First-principles data

compound & symmetry & method & result \\
\hline
Au14SnZn & P4/mmm & r2SCAN & modulus of rigidity 12.5 GPa; tensile modulus 36.5 GPa; Poisson's ratio σ 0.46; theoretical density 17.3 g/cc; bulk modulus 143 GPa; Ranganathan–Ostoja-Starzewski anisotropy index 0.96 \\
CaCuRhSi2 & I-4m2 & r2SCAN & V_zz(Cu) 1.77 ×10²¹ V/m²; (V_xx − V_yy)/V_zz at the Cu site 0.00; Cu quadrupolar coupling magnitude 9.44 MHz; maximum copper nuclear quadrupole resonance (NQR) frequency 4.72 MHz; V_zz(Si) -1.80 ×10²¹ V/m²; (V_xx − V_yy)/V_zz at the Si site 0.45 \\
C4CaNi3O12 & R32 & r2SCAN+U & V_zz(Ca) -1.93 ×10²¹ V/m²; (V_xx − V_yy)/V_zz at the Ca site 0.00; Ca quadrupolar coupling magnitude 1.91 MHz; maximum calcium nuclear quadrupole resonance (NQR) frequency 0.409 MHz; V_zz(Ni) 0.69 ×10²¹ V/m²; (V_xx − V_yy)/V_zz at the Ni site 0.07 \\
Ba2CeFeO6 & Fm-3m & r2SCAN+U & volume 14.6 Å^3/atom \\